Simulation summary

* baddeleyite-type hafnium oxide, Sc_Hf–Li_i, charge +1, spin 1/2, about C1 symmetry, nucleus: Hf with 7 O at 2.03 to 2.27 Å, 2.27 Å from the atom with the most spin: PBEsol on HSE06 geometries (remark: the isotropic part lacks core polarization) isotropic hyperfine coupling constant of ¹⁷⁷Hf -9.13 MHz, ¹⁷⁷Hf anisotropic hyperfine parameter b (A∥ = a + 2b) -0.20 MHz